Relaxed structures from a DFT study of Mo substituting for Al at the (112)[1-10] symmetric tilt grain boundary in θ-CuAl2

They can include metastable forms and reference structures, such as a clean host or a free molecule. Learned potentials proposed many of the starting structures, and made any amorphous part.

A periodic cell (Al91Cu46Mo), relaxed in r2SCAN with the first 26 atoms held:
138
Lattice="8.4873 4.8752 0 0 9.7504 0 0 0 24.1337" pbc="T T T"
Cu 2.206 10.492 0.028
Al 5.259 6.214 0.235
Cu 5.397 8.657 0.212
Al 5.373 11.349 0.301
Al 1.018 3.475 0.866
Al 1.043 8.431 1.056
Cu 7.33 7.245 1.544
Cu 3.241 7.186 1.645
Cu 7.439 12.091 1.563
Cu 3.236 2.311 1.651
Al 3.938 4.649 1.85
Al 6.684 4.675 1.794
Al 3.839 9.618 1.832
Al 6.823 9.653 1.849
Cu 1.075 7.252 22.241
Cu 5.279 7.357 22.188
Al 4.603 9.841 22.171
Cu 5.276 12.266 22.185
Cu 1.073 2.346 22.286
Al 7.438 8.477 22.813
Al 7.352 13.242 23.09
Al 3.236 3.047 23.456
Al 3.141 7.976 23.458
Al 8.261 5.855 23.911
Al 8.46 10.733 23.936
Cu 2.489 5.522 24.067
Al 1.079 1.111 2.409
Al 1.128 5.888 2.399
Al 5.32 7.283 3.098
Al 5.34 12.119 3.081
Cu 7.448 6.029 3.749
Al 2.418 3.526 3.834
Cu 3.225 5.992 3.82
Al 2.434 8.396 3.828
Al 8.242 8.416 3.793
Cu 3.21 10.887 3.84
Cu 7.483 10.92 3.805
Al 8.249 13.319 3.778
Al 5.345 4.721 4.47
Al 5.334 9.608 4.474
Al 1.082 1.214 5.233
Al 1.11 6.078 5.234
Al 3.978 2.355 5.924
Cu 3.22 4.784 5.912
Cu 7.467 4.83 5.864
Al 3.985 7.231 5.905
Al 6.704 7.259 5.866
Cu 3.207 9.671 5.908
Cu 7.456 9.704 5.876
Al 6.689 12.147 5.881
Al 1.094 8.423 6.543
Al 1.087 3.562 6.564
Al 5.336 4.871 7.295
Al 5.33 9.758 7.311
Al 8.276 11.002 7.927
Cu 3.195 3.598 8.018
Al 2.446 6.045 7.998
Al 8.266 6.113 7.959
Cu 3.218 8.45 7.999
Cu 7.462 8.514 7.953
Al 2.441 10.922 8.009
Cu 7.465 13.369 7.961
Al 5.327 7.207 8.621
Al 5.319 12.112 8.646
Al 1.098 8.642 9.343
Al 1.069 3.724 9.403
Al 6.72 4.942 9.863
Al 6.803 9.904 9.894
Al 3.983 9.693 9.981
Cu 3.19 2.335 10.148
Al 3.811 4.779 10.114
Cu 3.154 7.234 10.142
Cu 7.382 7.333 10.105
Cu 7.398 12.289 10.207
Al 0.971 6.108 10.908
Al 1.08 1.409 11.12
Al 5.249 11.609 11.432
Al 5.376 6.554 11.452
Cu 5.749 9.013 11.822
Al 0.207 8.697 11.9
Al 8.271 8.7 11.908
Cu 6.316 4.135 12.154
Cu 3.092 5.961 12.306
Al 3.271 8.407 12.312
Al 3.031 3.315 12.381
Mo 7.438 11.098 12.86
Al 7.417 6.138 13.333
Cu 1.011 2.523 13.635
Cu 1.298 7.467 13.646
Al 1.348 5.014 13.686
Cu 5.268 7.453 13.744
Cu 5.124 12.399 13.738
Al 4.7 10.005 13.837
Al 4.636 5.046 13.922
Al 1.869 9.992 13.858
Al 7.328 8.878 14.433
Al 7.421 13.345 14.443
Al 3.112 2.515 15.162
Al 3.208 7.35 15.207
Al 0.265 1.334 15.846
Cu 1.021 3.763 15.815
Al 0.278 6.255 15.768
Cu 1.072 8.64 15.824
Al 6.074 11.148 15.833
Cu 5.266 3.767 15.918
Al 6.053 6.251 15.92
Cu 5.268 8.667 15.886
Al 3.143 5.027 16.548
Al 3.161 9.928 16.542
Al 7.394 8.57 17.249
Al 7.41 13.451 17.256
Al 1.781 2.507 17.907
Cu 1.014 4.951 17.906
Al 1.789 7.381 17.921
Cu 1.025 9.815 17.922
Cu 5.271 4.955 17.985
Al 4.506 7.408 17.957
Cu 5.278 9.854 17.97
Al 4.486 12.277 17.973
Al 7.393 6.226 18.579
Al 7.395 11.098 18.573
Al 3.141 4.862 19.369
Al 3.144 9.743 19.363
Cu 1.01 1.259 20.006
Al 0.205 3.639 19.972
Cu 1.012 6.13 19.998
Cu 5.271 6.168 20.049
Al 0.221 8.516 19.986
Al 6.044 3.694 20.055
Al 6.037 8.582 20.064
Cu 5.268 11.026 20.064
Al 3.133 2.515 20.688
Al 3.135 7.404 20.681
Al 7.39 5.938 21.378
Al 7.404 10.921 21.391
Al 1.728 4.753 21.901
Al 1.761 9.663 21.916
Al 4.537 4.933 22.073

A periodic cell (Al91Cu46Mo), relaxed in r2SCAN with the first 26 atoms held:
138
Lattice="8.4873 4.8752 0 0 9.7504 0 0 0 24.1337" pbc="T T T"
Cu 2.206 10.492 0.028
Al 5.259 6.214 0.235
Cu 5.397 8.657 0.212
Al 5.373 11.349 0.301
Al 1.018 3.475 0.866
Al 1.043 8.431 1.056
Cu 7.33 7.245 1.544
Cu 3.241 7.186 1.645
Cu 7.439 12.091 1.563
Cu 3.236 2.311 1.651
Al 3.938 4.649 1.85
Al 6.684 4.675 1.794
Al 3.839 9.618 1.832
Al 6.823 9.653 1.849
Cu 1.075 7.252 22.241
Cu 5.279 7.357 22.188
Al 4.603 9.841 22.171
Cu 5.276 12.266 22.185
Cu 1.073 2.346 22.286
Al 7.438 8.477 22.813
Al 7.352 13.242 23.09
Al 3.236 3.047 23.456
Al 3.141 7.976 23.458
Al 8.261 5.855 23.911
Al 8.46 10.733 23.936
Cu 2.489 5.522 24.067
Al 1.09 1.115 2.415
Al 1.128 5.884 2.4
Al 5.322 7.281 3.096
Al 5.349 12.117 3.085
Al 2.427 3.521 3.837
Cu 3.228 5.992 3.823
Cu 7.455 6.03 3.752
Al 2.449 8.395 3.838
Al 8.252 8.418 3.797
Cu 3.228 10.881 3.841
Cu 7.494 10.914 3.807
Al 8.257 13.315 3.773
Al 5.349 4.728 4.471
Al 5.36 9.597 4.482
Al 1.107 1.208 5.232
Al 1.117 6.077 5.242
Al 4.008 2.356 5.913
Cu 3.229 4.785 5.918
Cu 7.481 4.828 5.855
Al 4 7.223 5.914
Al 6.717 7.264 5.888
Cu 3.241 9.667 5.91
Cu 7.484 9.699 5.893
Al 6.718 12.135 5.879
Al 1.113 8.431 6.55
Al 1.117 3.546 6.566
Al 5.36 4.875 7.299
Al 5.358 9.746 7.321
Al 8.297 6.116 7.925
Cu 7.494 13.381 7.947
Cu 3.251 3.588 8.026
Al 2.478 6.029 8.024
Cu 3.222 8.45 7.994
Cu 7.498 8.493 7.983
Al 2.467 10.927 7.996
Al 8.301 10.994 7.977
Al 5.36 7.216 8.643
Al 5.362 12.094 8.642
Al 1.124 3.719 9.386
Al 1.119 8.661 9.389
Al 6.8 4.989 9.872
Al 6.793 9.835 9.899
Al 3.919 9.682 9.999
Al 3.973 4.771 10.101
Cu 3.239 7.226 10.131
Cu 3.194 2.337 10.157
Cu 7.438 7.362 10.187
Cu 7.417 12.235 10.162
Al 1.042 6.183 10.944
Al 1.111 1.334 11.051
Al 5.371 6.689 11.419
Al 5.27 11.449 11.444
Al 0.05 3.815 11.933
Cu 6.004 4.019 11.869
Al 0.012 8.789 11.888
Cu 6.113 9.089 12.132
Cu 3.148 6.034 12.339
Al 3.044 8.465 12.251
Al 3.23 3.362 12.385
Mo 7.5 6.221 12.945
Al 7.428 11.079 13.189
Cu 1.09 7.39 13.6
Cu 1.218 2.633 13.687
Cu 5.075 7.525 13.707
Al 4.882 5.075 13.778
Al 1.555 9.961 13.768
Cu 5.265 12.313 13.752
Al 1.659 5.023 13.886
Al 4.419 10.005 13.906
Al 7.384 13.703 14.394
Al 7.355 8.542 14.451
Al 3.179 2.528 15.193
Al 3.099 7.345 15.154
Al 0.231 1.385 15.766
Al 6.038 6.291 15.817
Cu 1.008 8.614 15.806
Cu 1.026 3.769 15.884
Cu 5.257 3.799 15.873
Al 0.229 6.226 15.858
Cu 5.212 8.665 15.882
Al 6.037 11.113 15.876
Al 3.105 9.909 16.524
Al 3.142 5.057 16.56
Al 7.382 13.434 17.238
Al 7.363 8.598 17.258
Al 1.785 2.503 17.927
Al 1.762 7.385 17.912
Cu 0.992 9.83 17.887
Al 4.499 12.287 17.94
Cu 1.008 4.944 17.953
Cu 5.274 4.976 17.952
Al 4.473 7.405 17.96
Cu 5.244 9.845 17.975
Al 7.382 6.233 18.557
Al 7.374 11.099 18.587
Al 3.119 9.739 19.348
Al 3.142 4.871 19.372
Cu 1.003 1.254 19.998
Al 0.194 3.631 19.987
Al 6.04 3.697 20.041
Cu 0.999 6.14 20.012
Cu 5.265 6.166 20.04
Al 0.211 8.525 19.982
Al 6.019 8.583 20.058
Cu 5.254 11.031 20.06
Al 3.127 2.519 20.684
Al 3.133 7.406 20.68
Al 7.387 5.93 21.367
Al 7.391 10.926 21.401
Al 1.725 4.755 21.907
Al 1.764 9.662 21.909
Al 4.539 4.93 22.066

A periodic cell (Al91Cu46Mo), relaxed in r2SCAN with the first 26 atoms held:
138
Lattice="8.4873 4.8752 0 0 9.7504 0 0 0 24.1337" pbc="T T T"
Cu 2.206 10.492 0.028
Al 5.259 6.214 0.235
Cu 5.397 8.657 0.212
Al 5.373 11.349 0.301
Al 1.018 3.475 0.866
Al 1.043 8.431 1.056
Cu 7.33 7.245 1.544
Cu 3.241 7.186 1.645
Cu 7.439 12.091 1.563
Cu 3.236 2.311 1.651
Al 3.938 4.649 1.85
Al 6.684 4.675 1.794
Al 3.839 9.618 1.832
Al 6.823 9.653 1.849
Cu 1.075 7.252 22.241
Cu 5.279 7.357 22.188
Al 4.603 9.841 22.171
Cu 5.276 12.266 22.185
Cu 1.073 2.346 22.286
Al 7.438 8.477 22.813
Al 7.352 13.242 23.09
Al 3.236 3.047 23.456
Al 3.141 7.976 23.458
Al 8.261 5.855 23.911
Al 8.46 10.733 23.936
Cu 2.489 5.522 24.067
Al 1.1 1.104 2.409
Al 1.146 5.871 2.401
Al 5.334 7.278 3.086
Al 5.363 12.125 3.073
Cu 7.475 6.03 3.743
Al 2.441 3.522 3.834
Cu 3.239 5.994 3.82
Al 2.456 8.398 3.831
Al 8.272 8.417 3.773
Cu 3.253 10.889 3.825
Cu 7.53 10.929 3.805
Al 8.278 13.329 3.764
Al 5.404 9.605 4.443
Al 5.383 4.73 4.462
Al 1.14 1.173 5.209
Al 1.155 6.168 5.284
Cu 7.518 4.816 5.84
Al 4.053 2.366 5.881
Cu 3.265 4.793 5.905
Al 4.064 7.222 5.875
Al 6.769 7.259 5.866
Cu 3.304 9.653 5.86
Cu 7.532 9.709 5.862
Al 6.76 12.165 5.895
Al 1.161 3.541 6.534
Al 1.172 8.514 6.778
Al 5.408 4.884 7.302
Al 5.426 9.76 7.274
Al 8.383 6.118 7.885
Cu 3.366 8.444 7.945
Cu 7.566 8.51 7.939
Al 2.561 10.91 7.891
Al 8.332 11.066 7.923
Cu 3.269 3.606 8.008
Al 2.525 6.078 7.971
Cu 7.511 13.431 7.999
Al 5.464 7.225 8.594
Al 5.373 12.125 8.602
Al 1.131 3.908 9.35
Mo 1.284 9.252 9.635
Al 6.79 9.965 9.82
Al 7.016 5.101 9.958
Cu 3.324 7.222 10.045
Al 4.023 9.683 9.959
Cu 3.104 2.312 10.095
Al 4.021 4.762 10.087
Cu 7.423 7.56 10.199
Cu 7.351 12.352 10.221
Al 1.066 6.426 10.645
Al 1.012 1.572 11.228
Al 5.364 6.762 11.364
Al 5.187 11.633 11.372
Al 0.033 4.095 11.858
Al 0.056 8.827 11.928
Cu 6.021 4.237 12.011
Cu 5.93 9.199 11.95
Al 2.801 8.499 12.097
Cu 3.078 6.017 12.24
Al 3.063 3.328 12.354
Al 7.364 11.235 12.931
Al 7.324 6.235 13.227
Cu 0.947 2.601 13.621
Cu 1.015 7.433 13.681
Cu 5.15 7.499 13.673
Cu 5.149 12.365 13.721
Al 4.403 9.989 13.804
Al 1.636 5.049 13.928
Al 4.541 5.064 13.939
Al 1.692 9.999 13.949
Al 7.271 8.812 14.425
Al 7.297 13.541 14.489
Al 3.062 2.549 15.136
Al 3.075 7.371 15.135
Cu 5.157 8.668 15.836
Al 5.95 11.117 15.841
Al 0.149 1.351 15.896
Cu 0.929 3.738 15.854
Cu 5.191 3.767 15.914
Al 0.139 6.224 15.86
Al 5.967 6.27 15.894
Cu 0.942 8.616 15.858
Al 3.069 5.054 16.541
Al 3.058 9.94 16.522
Al 7.297 8.56 17.262
Al 7.318 13.421 17.309
Al 1.73 2.495 17.933
Cu 0.954 4.932 17.932
Al 1.718 7.365 17.934
Cu 0.957 9.806 17.937
Cu 5.204 4.966 17.972
Al 4.425 7.404 17.959
Cu 5.195 9.842 17.951
Al 4.432 12.272 17.973
Al 7.338 6.218 18.595
Al 7.336 11.072 18.597
Al 3.094 4.865 19.371
Al 3.09 9.742 19.358
Cu 0.974 1.252 20.022
Al 0.169 3.626 19.998
Al 6.006 3.69 20.044
Cu 0.971 6.125 20.015
Al 0.186 8.51 20.016
Al 5.993 8.574 20.044
Cu 5.227 6.16 20.052
Cu 5.228 11.017 20.061
Al 3.113 2.512 20.69
Al 3.11 7.4 20.681
Al 7.36 5.934 21.384
Al 7.375 10.931 21.402
Al 1.714 4.752 21.908
Al 1.757 9.66 21.919
Al 4.53 4.931 22.081

A periodic cell (Al91Cu46Mo), relaxed in r2SCAN with the first 26 atoms held:
138
Lattice="8.4873 4.8752 0 0 9.7504 0 0 0 24.1337" pbc="T T T"
Cu 2.206 10.492 0.028
Al 5.259 6.214 0.235
Cu 5.397 8.657 0.212
Al 5.373 11.349 0.301
Al 1.018 3.475 0.866
Al 1.043 8.431 1.056
Cu 7.33 7.245 1.544
Cu 3.241 7.186 1.645
Cu 7.439 12.091 1.563
Cu 3.236 2.311 1.651
Al 3.938 4.649 1.85
Al 6.684 4.675 1.794
Al 3.839 9.618 1.832
Al 6.823 9.653 1.849
Cu 1.075 7.252 22.241
Cu 5.279 7.357 22.188
Al 4.603 9.841 22.171
Cu 5.276 12.266 22.185
Cu 1.073 2.346 22.286
Al 7.438 8.477 22.813
Al 7.352 13.242 23.09
Al 3.236 3.047 23.456
Al 3.141 7.976 23.458
Al 8.261 5.855 23.911
Al 8.46 10.733 23.936
Cu 2.489 5.522 24.067
Al 1.087 1.112 2.407
Al 1.132 5.884 2.395
Al 5.322 7.304 3.084
Al 5.345 12.132 3.076
Cu 7.453 6.05 3.741
Al 2.423 3.545 3.832
Cu 3.234 6.014 3.815
Al 2.442 8.417 3.834
Al 8.255 8.436 3.785
Cu 3.224 10.906 3.836
Cu 7.488 10.939 3.795
Al 8.26 13.335 3.767
Al 5.351 4.741 4.458
Al 5.349 9.624 4.466
Al 1.098 1.241 5.219
Al 1.114 6.116 5.219
Cu 7.477 4.864 5.84
Al 4 2.396 5.909
Cu 3.225 4.829 5.907
Al 3.991 7.27 5.907
Al 6.711 7.295 5.859
Cu 3.231 9.713 5.909
Cu 7.47 9.733 5.86
Al 6.708 12.178 5.867
Al 1.101 3.589 6.537
Al 1.106 8.459 6.527
Al 5.352 4.929 7.269
Al 5.354 9.813 7.31
Al 8.267 6.154 7.938
Cu 7.482 8.546 7.936
Al 8.287 11.044 7.909
Cu 7.482 13.418 7.936
Cu 3.213 3.656 8
Al 2.447 6.102 7.993
Cu 3.224 8.521 7.999
Al 2.444 10.988 7.989
Al 5.338 7.261 8.602
Al 5.351 12.168 8.628
Al 1.095 8.724 9.334
Al 1.07 3.749 9.378
Al 6.675 4.985 9.817
Al 6.789 9.929 9.838
Al 3.959 9.756 10.012
Cu 3.217 2.416 10.111
Al 3.825 4.843 10.107
Cu 3.174 7.3 10.118
Cu 7.398 7.384 10.127
Cu 7.419 12.332 10.225
Al 1.022 6.199 10.862
Al 1.161 1.457 11.064
Al 5.324 6.648 11.374
Al 5.259 11.672 11.385
Al 8.358 8.741 11.931
Al 0.191 8.872 11.856
Cu 5.867 9.089 11.883
Cu 6.264 4.272 12.106
Al 3.187 8.495 12.273
Al 3.108 3.362 12.363
Cu 3.064 6.062 12.364
Al 7.406 11.165 13.032
Al 7.391 6.359 13.22
Cu 1.118 2.52 13.612
Cu 1.125 7.475 13.587
Cu 5.134 7.461 13.69
Cu 5.245 12.408 13.696
Al 1.452 4.997 13.806
Al 4.609 5.04 13.942
Al 1.854 9.974 13.907
Al 4.686 10.003 13.859
Mo 7.369 8.958 14.427
Al 7.396 13.636 14.448
Al 3.199 2.492 15.128
Al 3.097 7.312 15.142
Al 0.231 1.4 15.804
Cu 0.99 8.573 15.809
Cu 1.126 3.711 15.866
Cu 5.315 3.721 15.902
Al 0.236 6.133 15.884
Al 6.047 6.325 15.868
Cu 5.144 8.631 15.898
Al 6.067 11.033 15.902
Al 3.161 5.002 16.549
Al 3.116 9.885 16.547
Al 7.384 8.591 17.159
Al 7.398 13.361 17.293
Al 1.805 2.455 17.927
Al 1.758 7.335 17.931
Cu 0.992 9.79 17.891
Cu 1.047 4.886 17.97
Cu 5.287 4.942 17.952
Al 4.47 7.369 17.962
Cu 5.239 9.8 18.006
Al 4.51 12.239 17.97
Al 7.388 6.257 18.54
Al 7.389 11.012 18.619
Al 3.162 4.854 19.386
Al 3.117 9.727 19.37
Cu 1 1.226 20.003
Al 0.201 3.606 19.983
Al 6.041 3.674 20.049
Cu 1.016 6.112 20.024
Cu 5.275 6.143 20.045
Al 0.219 8.491 19.989
Al 6.034 8.557 20.063
Cu 5.255 11.009 20.078
Al 3.126 2.495 20.693
Al 3.138 7.383 20.691
Al 7.39 5.934 21.362
Al 7.397 10.923 21.401
Al 1.726 4.743 21.913
Al 1.754 9.656 21.919
Al 4.543 4.928 22.072

A periodic cell (Al91Cu46Mo), relaxed in r2SCAN with the first 26 atoms held:
138
Lattice="8.4873 4.8752 0 0 9.7504 0 0 0 24.1337" pbc="T T T"
Cu 2.206 10.492 0.028
Al 5.259 6.214 0.235
Cu 5.397 8.657 0.212
Al 5.373 11.349 0.301
Al 1.018 3.475 0.866
Al 1.043 8.431 1.056
Cu 7.33 7.245 1.544
Cu 3.241 7.186 1.645
Cu 7.439 12.091 1.563
Cu 3.236 2.311 1.651
Al 3.938 4.649 1.85
Al 6.684 4.675 1.794
Al 3.839 9.618 1.832
Al 6.823 9.653 1.849
Cu 1.075 7.252 22.241
Cu 5.279 7.357 22.188
Al 4.603 9.841 22.171
Cu 5.276 12.266 22.185
Cu 1.073 2.346 22.286
Al 7.438 8.477 22.813
Al 7.352 13.242 23.09
Al 3.236 3.047 23.456
Al 3.141 7.976 23.458
Al 8.261 5.855 23.911
Al 8.46 10.733 23.936
Cu 2.489 5.522 24.067
Al 1.087 1.112 2.408
Al 1.13 5.885 2.394
Al 5.321 7.295 3.088
Al 5.344 12.133 3.073
Cu 7.451 6.049 3.74
Al 2.425 3.543 3.834
Cu 3.231 6.01 3.818
Al 2.439 8.412 3.831
Al 8.257 8.433 3.783
Cu 3.224 10.903 3.834
Cu 7.489 10.937 3.795
Al 8.258 13.335 3.767
Al 5.346 4.744 4.46
Al 5.349 9.618 4.466
Al 1.095 1.244 5.215
Al 1.116 6.107 5.224
Cu 7.472 4.859 5.837
Al 3.992 2.395 5.911
Cu 3.228 4.826 5.917
Al 3.998 7.261 5.905
Al 6.712 7.296 5.86
Cu 3.224 9.706 5.9
Cu 7.473 9.734 5.861
Al 6.703 12.174 5.862
Al 1.105 3.587 6.544
Al 1.1 8.459 6.527
Al 5.356 4.936 7.289
Al 5.344 9.799 7.292
Al 8.281 6.158 7.901
Cu 7.484 8.545 7.941
Al 8.271 11.038 7.942
Cu 7.482 13.421 7.926
Cu 3.228 3.66 8.023
Al 2.445 6.094 8.006
Cu 3.206 8.504 7.979
Al 2.44 10.979 7.975
Al 5.348 7.282 8.613
Al 5.34 12.146 8.603
Al 1.086 3.791 9.377
Al 1.079 8.697 9.363
Al 6.738 5.032 9.814
Al 6.715 9.886 9.835
Al 3.911 9.742 9.989
Cu 3.163 2.401 10.112
Al 3.898 4.838 10.14
Cu 3.203 7.299 10.113
Cu 7.446 7.404 10.15
Cu 7.392 12.299 10.16
Al 1.05 6.24 10.894
Al 1.125 1.432 11.105
Al 5.35 6.813 11.353
Al 5.215 11.591 11.367
Cu 6.043 4.147 11.925
Al 0.011 8.793 11.921
Al 8.434 8.858 11.882
Cu 5.95 9.275 12.067
Al 3.149 8.513 12.262
Al 3.106 3.358 12.362
Cu 3.163 6.069 12.361
Al 7.388 6.238 13.128
Al 7.39 11.29 13.102
Cu 1.013 2.619 13.597
Cu 1.187 7.396 13.581
Cu 5.207 7.533 13.679
Cu 5.146 12.331 13.705
Al 1.574 9.967 13.793
Al 1.645 5.004 13.893
Al 4.783 5.038 13.873
Al 4.419 10.007 13.977
Al 7.328 8.81 14.44
Mo 7.408 13.764 14.443
Al 3.065 2.506 15.123
Al 3.194 7.318 15.137
Cu 0.943 3.701 15.845
Al 0.223 6.314 15.801
Cu 1.149 8.6 15.84
Al 6.055 11.196 15.849
Al 0.229 1.249 15.871
Cu 5.155 3.747 15.918
Al 6.054 6.161 15.914
Cu 5.283 8.615 15.879
Al 3.109 5.012 16.545
Al 3.15 9.898 16.554
Al 7.393 13.462 17.181
Al 7.365 8.496 17.293
Al 1.761 2.465 17.931
Cu 0.981 4.925 17.901
Al 1.794 7.338 17.92
Cu 5.234 4.922 18.009
Al 4.5 7.367 17.972
Cu 1.042 9.769 17.956
Cu 5.274 9.826 17.953
Al 4.469 12.244 17.967
Al 7.385 6.147 18.615
Al 7.381 11.127 18.553
Al 3.115 4.855 19.377
Al 3.154 9.731 19.383
Cu 1.016 1.241 20.026
Al 0.198 3.612 19.982
Cu 0.996 6.106 20.003
Al 0.214 8.493 19.988
Al 6.044 3.672 20.05
Cu 5.253 6.148 20.065
Al 6.023 8.561 20.059
Cu 5.267 11.005 20.064
Al 3.133 2.499 20.696
Al 3.125 7.382 20.689
Al 7.386 5.932 21.38
Al 7.397 10.923 21.385
Al 1.721 4.749 21.907
Al 1.754 9.653 21.925
Al 4.538 4.926 22.083

A periodic cell (Al91Cu46Mo), relaxed in r2SCAN with the first 26 atoms held:
138
Lattice="8.4873 4.8752 0 0 9.7504 0 0 0 24.1337" pbc="T T T"
Cu 2.206 10.492 0.028
Al 5.259 6.214 0.235
Cu 5.397 8.657 0.212
Al 5.373 11.349 0.301
Al 1.018 3.475 0.866
Al 1.043 8.431 1.056
Cu 7.33 7.245 1.544
Cu 3.241 7.186 1.645
Cu 7.439 12.091 1.563
Cu 3.236 2.311 1.651
Al 3.938 4.649 1.85
Al 6.684 4.675 1.794
Al 3.839 9.618 1.832
Al 6.823 9.653 1.849
Cu 1.075 7.252 22.241
Cu 5.279 7.357 22.188
Al 4.603 9.841 22.171
Cu 5.276 12.266 22.185
Cu 1.073 2.346 22.286
Al 7.438 8.477 22.813
Al 7.352 13.242 23.09
Al 3.236 3.047 23.456
Al 3.141 7.976 23.458
Al 8.261 5.855 23.911
Al 8.46 10.733 23.936
Cu 2.489 5.522 24.067
Al 1.071 1.108 2.408
Al 1.117 5.886 2.392
Al 5.31 7.297 3.088
Al 5.331 12.13 3.073
Cu 7.431 6.04 3.747
Al 2.401 3.54 3.811
Cu 3.204 6.011 3.808
Al 2.413 8.41 3.819
Al 8.23 8.427 3.791
Cu 3.193 10.898 3.833
Cu 7.466 10.937 3.796
Al 8.231 13.33 3.78
Al 5.315 4.741 4.453
Al 5.314 9.617 4.459
Al 1.062 1.228 5.228
Al 1.08 6.101 5.221
Al 3.951 2.381 5.898
Cu 3.18 4.812 5.889
Cu 7.429 4.861 5.852
Al 3.951 7.255 5.898
Al 6.659 7.288 5.852
Cu 3.185 9.691 5.899
Cu 7.424 9.716 5.851
Al 6.646 12.166 5.861
Al 1.035 3.568 6.523
Al 1.062 8.454 6.529
Al 5.292 4.91 7.275
Al 5.308 9.794 7.313
Cu 7.382 8.525 7.944
Al 8.175 11.019 7.898
Cu 7.435 13.407 7.926
Cu 3.159 3.602 7.971
Al 2.392 6.077 7.955
Al 8.193 6.149 7.96
Cu 3.193 8.499 7.992
Al 2.413 10.946 7.996
Al 5.327 12.133 8.601
Al 5.305 7.242 8.653
Al 1.016 3.677 9.268
Al 1.049 8.725 9.305
Al 6.625 4.962 9.835
Al 3.83 4.766 10.001
Al 6.982 9.85 10.02
Cu 3.204 2.344 10.112
Cu 3.147 7.281 10.11
Al 3.995 9.656 10.052
Cu 7.319 7.314 10.204
Cu 7.357 12.355 10.204
Al 0.962 6.138 10.495
Al 1.091 1.375 10.902
Al 5.182 6.526 11.443
Al 5.263 11.577 11.389
Mo 0.407 3.922 11.826
Al 0.279 8.774 11.866
Cu 6.049 8.907 11.993
Cu 6.329 4.19 12.144
Cu 2.813 5.76 12.103
Al 3.078 3.203 12.405
Al 3.247 8.248 12.375
Al 7.648 11.057 12.713
Al 7.54 6.394 12.775
Cu 1.172 7.397 13.694
Cu 5.298 12.304 13.697
Cu 1.136 2.401 13.824
Cu 5.333 7.396 13.771
Al 4.547 5.027 13.878
Al 1.909 9.883 13.935
Al 4.641 9.929 13.86
Al 1.657 4.931 13.995
Al 7.5 8.714 14.344
Al 7.469 13.522 14.425
Al 3.224 2.46 15.19
Al 3.219 7.33 15.185
Al 0.261 1.264 15.88
Cu 1.048 3.667 15.946
Cu 5.337 3.723 15.869
Al 0.292 6.188 15.913
Al 6.063 6.188 15.882
Cu 1.084 8.568 15.872
Cu 5.368 8.625 15.871
Al 6.11 11.078 15.876
Al 3.177 4.993 16.529
Al 3.208 9.854 16.558
Al 7.432 8.527 17.288
Al 7.429 13.402 17.278
Cu 1.054 9.775 17.942
Al 1.84 2.449 17.987
Cu 1.068 4.903 17.98
Cu 5.287 4.914 17.967
Al 1.841 7.337 17.96
Al 4.553 7.369 17.95
Cu 5.316 9.81 17.974
Al 4.543 12.234 17.951
Al 7.413 6.173 18.586
Al 7.427 11.058 18.603
Al 3.177 4.845 19.386
Al 3.173 9.726 19.363
Cu 1.023 1.22 20.028
Al 0.224 3.602 20.009
Cu 1.032 6.113 20.031
Cu 5.291 6.142 20.047
Al 0.234 8.489 20.003
Al 6.061 3.673 20.056
Al 6.052 8.558 20.071
Cu 5.293 11.002 20.072
Al 3.144 2.489 20.691
Al 3.154 7.388 20.685
Al 7.394 5.934 21.381
Al 7.411 10.932 21.407
Al 1.736 4.746 21.919
Al 1.755 9.655 21.935
Al 4.55 4.925 22.071
